Computed values

When a defect pair of an Y dopant on a Zr site and a W dopant on a Hf site (Y_Zr–W_Hf) in ordered Hf₀.₅Zr₀.₅O₂ (Pc, No. 7) (atomically ordered alloy, global-minimum geometry for each charge state q) is calculated with DD-r2SCAN (remark: the supercell may bias an open shell's anisotropy; not checked against measurements), the slope of the formation energy with tensile biaxial strain in the (001) plane (charge -1, Fermi level at the valence band top) is -66 meV/% and the slope of the formation energy with tensile strain under uniaxial stress along [100] (charge -1, Fermi level at the valence band top) is 14 meV/%.